WC gives AuAgIn (I4mm, No. 107) a density of states N(E) averaged over approximately E_F ± 0.4 eV of 0.279 states/eV per atom.